DFT results

tetragonal NbO4Ti (space group I-4m2, #119); DFT (PBE); unit-cell edge length a: 3.922 Å; cell length c: 9.777 Å; density ρ: 4.522 g/cm^3; ⟨dNN⟩: 2.004 Å; min. internuclear distance: 2.002 Å
orthorhombic NaH2AlCO5 (space group Imma, #74), N_O center (site 2 of 3), 1/20 substitution; DFT (PBEsol); unit-cell edge length a: 5.616 Å; b-axis lattice constant: 6.801 Å; cell length c: 10.25 Å; average distance from the dopant atom to the nearest neighboring atom: 1.302 Å; change in average atomic volume: 0.696 %
tetragonal Cr2FeNRu (space group P4/mmm, #123); DFT (PBEsol) (remark: doubtful); unit-cell edge length a: 3.764 Å; cell length c: 3.670 Å; density ρ: 8.779 g/cm^3; ⟨dNN⟩: 2.012 Å; mean separation ⟨d⟩ between iron and its 2 closest neighbors: 1.835 Å; mean separation ⟨d⟩ between ruthenium and its 2 closest neighbors: 2.628 Å
spinel MgO4Rh2; DFT (PBE); unit-cell edge length a: 8.622 Å [experiment: a = 8.5 Å (spinel, polycrystal)]
tetragonal AsBr3In2 (space group P4/mmm, #123); DFT (PBEsol); unit-cell edge length a: 5.643 Å; cell length c: 5.463 Å; density ρ: 5.195 g/cm^3; ⟨dNN⟩: 2.761 Å; mean separation ⟨d⟩ between indium and its 6 closest neighbors: 2.792 Å
monoclinic Pb4S2SeTe (space group C2/m, #12); DFT (r2SCAN); unit-cell edge length a: 14.45 Å; b-axis lattice constant: 4.360 Å; cell length c: 7.543 Å; density ρ: 7.798 g/cm^3; ⟨dNN⟩: 3.042 Å; conventional unit cell angle β: 99.93 °
triclinic ordered Mg0.25Zn0.75Cl2 (space group P1, #1), Br_Cl center (site 4 of 8), 1/16 substitution; DFT (r2SCAN); unit-cell edge length a: 6.175 Å; b-axis lattice constant: 6.522 Å; ⟨d⟩ from the doped site to its 2 NNs: 2.408 Å
D03 TaW3; DFT (PBEsol); unit-cell edge length a: 6.361 Å
tetragonal CoFe2Ni (space group P4/mmm, #123); DFT (PBE); unit-cell edge length a: 2.529 Å; cell length c: 7.074 Å; density ρ: 8.418 g/cm^3; ⟨dNN⟩: 2.512 Å; min. internuclear distance: 2.508 Å
trigonal ordered CdSe0.5Te0.5 (space group P3m1, #156); DFT (PBEsol); unit-cell edge length a: 4.449 Å; cell length c: 7.277 Å; density ρ: 5.744 g/cm^3; ⟨dNN⟩: 2.683 Å; mean separation ⟨d⟩ between selenium and its 4 closest neighbors: 2.671 Å
monoclinic ordered Ni2Ge0.25Si0.75 (space group Pm, #6); DFT (PBE); unit-cell edge length a: 5.078 Å; b-axis lattice constant: 3.751 Å; cell length c: 7.122 Å; conventional unit cell angle β: 90.30 °
monoclinic Ge3Sn4 (space group C2/m, #12); DFT (PBEsol); unit-cell edge length a: 13.11 Å; b-axis lattice constant: 4.234 Å; cell length c: 6.722 Å; density ρ: 6.829 g/cm^3; ⟨dNN⟩: 2.880 Å; conventional unit cell angle β: 115.4 °